Simulation summary

formula & case & functional & remark & barrier height for migration in the [0 0 1] direction [eV] \\
\hline
Si2N2O & Cl migration by the interstitial mechanism, orthorhombic, charge +1 & HSE06 hybrid DFT & this method missed its lab check & 0.81 \\